{"formula": "monoclinic O3 Pt1 Te1", "sg": "P2₁/m, monoclinic", "case": "(001) slab", "xc": "r2SCAN+rVV10", "E_vac − E_VBM [eV]": 4.52}
{"formula": "orthorhombic Cu1 K2 Te4 V1", "sg": "Fddd, orthorhombic", "xc": "r2SCAN+rVV10", "modulus of rigidity (G) [GPa]": 7, "modulus of elasticity [GPa]": 18}
{"formula": "rhombohedral In2 N4 W1", "sg": "R3̄, rhombohedral", "xc": "r²SCAN", "modulus of rigidity (G) [GPa]": 33, "modulus of elasticity [GPa]": 91}
{"formula": "tetragonal H2 Hf3 Te2", "sg": "I4₁/acd, tetragonal", "xc": "r²SCAN", "enthalpy of formation [eV atom⁻¹]": -0.62}
{"formula": "monoclinic Li₂₉MgZnO(CN₂)₁₅(NH₂)", "sg": "Cm, monoclinic", "xc": "an optimally tuned hybrid with spin-orbit coupling", "theoretical VBM–CBM gap [eV]": 6.76}
{"formula": "Nb2PbB3", "sg": "Cmmm", "xc": "r²SCAN", "volume per atom [Å³ per atom]": 14.1}
{"formula": "wurtzite ZnS", "sg": "P63mc", "xc": "r2SCAN's bands and phonons, by Fröhlich's formula", "Fröhlich polaron coupling constant for the carrier type with stronger coupling, using phonons from r2SCAN": 1.1}
{"formula": "rhombohedral C1 Hf1 N1 Ti1", "sg": "R3̄m, rhombohedral", "case": "(011̄8) slab", "xc": "r²SCAN", "remark": "on (01−18), N next to Hf, H to C and Hf", "NH₃ dissociation barrier relative to the adsorbed molecule at the r2SCAN level [eV]": 0.81, "r2SCAN transition-state energy for NH₃ dissociation [eV]": -0.12}
{"formula": "monoclinic Cu1 O4 Re1", "sg": "P2₁/c, monoclinic", "xc": "r2SCAN+U", "enthalpy of formation [eV atom⁻¹]": -1.50}
{"formula": "monoclinic Ba2 O6 Re1 Tl1", "sg": "C2/m, monoclinic", "xc": "r²SCAN", "theoretical VBM–CBM gap [eV]": 2.14}
{"formula": "LuYO3", "sg": "P63cm", "xc": "r²SCAN", "enthalpy of formation [eV atom⁻¹]": -3.80}
{"formula": "Na8SnO6", "sg": "R-3", "xc": "r²SCAN", "theoretical min. direct gap [eV]": 2.71}
{"formula": "monoclinic Hf1 O5 Si1 Sr1", "sg": "C2/c, monoclinic", "xc": "r2SCAN+U ΔSCF, scaled to measurement", "est. first 4f-to-5d transition energy of Ce(III) in absorption [eV]": 3.67}
{"formula": "rhombohedral F6 Ga1 Ta1", "sg": "R3̄, rhombohedral", "xc": "r²SCAN", "volume per atom [Å³ per atom]": 15.1}
{"formula": "rhombohedral Ba1 Bi3 K3 S8 Sr1", "sg": "R3̄m, rhombohedral", "xc": "r2SCAN+rVV10", "volume per atom [Å³ per atom]": 27.6}
{"formula": "La3Sb2N", "sg": "Pnma", "case": "(001) surface", "xc": "r2SCAN+rVV10", "surface energy [J/m2]": 0.91}
{"formula": "orthorhombic Cu1 Hf1", "sg": "Cmcm, orthorhombic", "case": "(111) slab", "xc": "r²SCAN", "E_vac − EF [eV]": 4.25}
{"formula": "GeSi2O6", "sg": "C2/c", "xc": "r2SCAN+rVV10", "ρ_calc [g/cm³]": 3.11, "energy relative to competing phases [meV per atom]": 69, "E_coh [eV atom⁻¹]": 5.99}
{"formula": "B3C17", "sg": "R-3", "case": "(11-20) surface", "xc": "r²SCAN", "surface energy [J/m2]": 2.55}
{"formula": "orthorhombic Ge1 Rh1", "sg": "Pnma, orthorhombic", "xc": "r²SCAN", "compression modulus [GPa]": 170}
{"formula": "Ba3SnGe3Se", "sg": "Pnma", "case": "(211) surface", "xc": "r²SCAN", "E_vac − E_VBM [eV]": 3.34}
{"formula": "Al2(SeO4)3", "sg": "P213", "xc": "r²SCAN", "net spin moment [μB per atom]": 0.00}
{"formula": "trigonal Hf3 N1 Si3 Ta1 V1", "sg": "P3̄1m, trigonal", "xc": "r²SCAN", "ρ_calc [g/cm³]": 10.82, "E_coh [eV atom⁻¹]": 6.70, "total density of states (TDOS) at EF [per eV per atom]": 0.489}
{"formula": "orthorhombic Cu1 La1 Se3 Sr1", "sg": "Pnma, orthorhombic", "xc": "r²SCAN", "theoretical VBM–CBM gap [eV]": 1.24}